compound & system & theory & remark & result \\
\hline
free-standing (101) slab of polar orthorhombic (Pca21) HfO$_2$ with 8 cation layers & P ∥ c, 5 H$_2$O(ads) per face, 36 Å² cell & one-shot HSE06 on r2SCAN+rVV10 orbitals and geometries & not checked against measurements; some molecules are loosely bound and turn easily; sensitive to the arrangement of H; the k-mesh can miss a band edge & bulk-based EA of the positively polarized surface -0.91 eV; bulk-based EA of the negatively polarized surface 3.15 eV \\
Pca2₁ HfO$_2$ with Sr on 3.12% and Ta on 6.25% of the cation sites & zero external stress, one special quasi-random Hf$_{29}$Ta$_2$SrO$_{64}$ cell, domain-wall-free switching with interchange of the spacer and polar layers & r2SCAN+rVV10 & this method missed its lab check; another path to the same state is lower; real films switch at far lower fields & intrinsic coercive field from the maximum slope of the switching path, forward 14.8 MV/cm; intrinsic coercive field for backward switching, from the steepest slope of the energy path 13.4 MV/cm \\
TiN(001)/m-ZrO$_2$(010)/TiN(001) (+5.5 O/nm²) & Ti atom (bonded to 2 O at 1.92 to 2.06 Å, 4 N at 2.01 to 2.64 Å and 1 C at 2.08 Å; bonded to the added C; 0.4 Å outside the electrode's outer plane) at C on N's site (in the electrode's outer plane) in a stack & PBEsol ΔSCF on r2SCAN geometries & atoms' shifts narrowly missed their lab check; one small model of the interface & Ti 2p chemical shift relative to the same atom in the absence of the defect -0.22 eV; initial-state component of the Ti 2p CLS vs. the same atom in the defect-free cell -0.35 eV; core-hole screening contribution to the Ti 2p shift with respect to the same atom in the absence of the defect 0.13 eV \\
short-circuited VN(111)/wz-Ga$_{0.67}$Sc$_{0.33}$N(0001)/VN(111) heterostructure with each electrode terminated by its N plane & idealized single-domain stack with sharp interfaces, film of 8 cation planes with minority cations ordered in zigzag chains, its in-plane lattice imposed on VN (NaCl prototype) & r2SCAN+rVV10 & the same calculation in HSE06 missed its lab check; an electrode reconstructed & electron Schottky barrier height with polarization pointing away from the interface 2.62 eV; E$_C$ − E$_F$ at the interface that the polarisation points towards 2.26 eV; Schottky barrier for holes Φ$_{Bp}$ (P away from the contact) 0.83 eV; Φ$_p$ (P pointing toward the interface) 1.19 eV \\